A (123̄0)-oriented surface of LiBa₆ScTe₄S₆ (P3̄) was studied in r2SCAN+rVV10, where its surface energy σ equals 0.5 J/m^2.
Within r2SCAN, PdHfO₄ (Cmmm) is found to have a formation energy per atom of -2.1 eV per atom.
Within r2SCAN, NiIr₃Ge₄ (Pm) is found to have a volume of 15 Å³ per atom.
Within r2SCAN+U, calcite-type FeBO₃ (temperature: 300, grain: 20) (remark: without scattering by spins) is found to have a largest eigenvalue of κ_lat (r2SCAN+U, phonon BTE, T = 300 K) of 17.58 W/m-K, a directionally averaged isotopically pure lattice thermal conductivity κ_lat at 300 K from the Boltzmann transport equation with r²SCAN+U of 17.30 W/m-K, an a-axis lattice thermal conductivity κ_lat at 300 K (r2SCAN+U, phonon BTE) of 17.58 W/m-K, a lattice contribution to the thermal conductivity along b at 300 K (Peierls–Boltzmann equation, r2SCAN with a Hubbard U correction) of 17.58 W/m-K and a lattice thermal conductivity along the c axis at 300 K (BTE, r2SCAN+U) of 16.00 W/m-K.
Within r2SCAN, ScHfTi (Ama2) (remark: the magnetic order is undecided) is found to have a highest magnetic moment on any atom of 0.66 Bohr magnetons, a μ_0M_s of 0.00 T, a spin polarization ratio at the Fermi energy (absolute value) of 0.00 % and an energy of the lowest non-ferromagnetic order relative to the ferromagnetic state of -3.1 meV per magnetic atom.
Within r2SCAN, Zr₅S₈ (R3̄m) is found to have a volume of 21 Å³ per atom.
CoNi₃Be₄ (Im3̄m) was studied in r2SCAN, where its ρ_ph(300 K) along the best-conducting direction (r2SCAN) equals 3.67 μΩ cm, its r2SCAN electrical resistivity anisotropy ratio (max/min) equals 1.00, its phonon-limited resistivity at 77 K from the Ziman formula (r2SCAN) equals 0.24 μΩ cm, its phonon-limited (1/ρ)(dρ/dT) at T = 300 K equals 0.457 % per K, its electron transport lifetime τ_tr at 300 K (Drude model, r2SCAN) equals 50.0 fs and its ħω_p (r²SCAN) equals 5.17 eV.
Within r2SCAN+rVV10, HgAl₂Si₃As₄ (C2) is found to have a formation energy per atom of -0.2 eV per atom.
KCuS (Cmcm) was studied in HSE06, where its calculated bandgap equals 2.6 eV.
Ag₂ZnSiTe₄ (I4̄2m) (temperature: 600, bands: hse06, carriers: holes, doping: 19) was studied in AMSET without the carriers' screening of phonons (r2SCAN's bands fitted to HSE06's, with spin-orbit coupling), where its AMSET hole drift mobility at T = 600 K equals 55 cm² V⁻¹ s⁻¹, its hole drift mobility along the second-best axis at T = 600 K from AMSET equals 59 cm² V⁻¹ s⁻¹, its POP share of the total hole scattering rate at 600 K (pure crystal) equals 94 %, its polar optical phonon scattering rate of holes in the pure crystal at 600 K equals 57.0 per ps, its hole mobility at p = 10¹⁹ cm⁻³ and 600 K (AMSET) equals 40 cm² V⁻¹ s⁻¹ and its AMSET-predicted p-type electrical conductivity at a carrier density of 10¹⁹ cm⁻³ and T = 600 K equals 64 S/cm.
zavaritskite (BiOF) was studied in HSE06, where its calculated minimum direct band gap equals 4.50 eV and its calculated E_g^SOC equals 4.02 eV. Measurements on it find a band gap of 3.64 eV and a band gap of 3.6 eV (approximate value).
HgIn₂Te₄ (R3) was studied in r2SCAN, where its net spin moment equals 0.0 μB/atom.